r2SCAN run on Mg3PdGa2Al3 (space group P-62m) finished: rigidity modulus = 19.9 GPa, elastic modulus (E) = 55.0 GPa, Poisson's ratio σ = 0.38, volumetric mass density = 4.16 g/cm3, inverse volume compressibility = 75.5 GPa, universal elastic anisotropy index = 6.4
r2SCAN run on CaNi2Ga5 (space group Immm) finished: rigidity modulus = 49.0 GPa, elastic modulus (E) = 124 GPa, Poisson's ratio σ = 0.26, volumetric mass density = 6.40 g/cm3, inverse volume compressibility = 86.3 GPa, universal elastic anisotropy index = 0.18
r2SCAN run on Ca4InGeN2 (space group Amm2) finished: rigidity modulus = 37.4 GPa, elastic modulus (E) = 91.3 GPa, Poisson's ratio σ = 0.22, volumetric mass density = 3.77 g/cm3, inverse volume compressibility = 53.7 GPa, universal elastic anisotropy index = 0.30
r2SCAN run on Sc2TaCo3 (space group Cmmm) finished: rigidity modulus = 81.5 GPa, elastic modulus (E) = 204 GPa, Poisson's ratio σ = 0.25, volumetric mass density = 8.18 g/cm3, inverse volume compressibility = 136 GPa, universal elastic anisotropy index = 0.01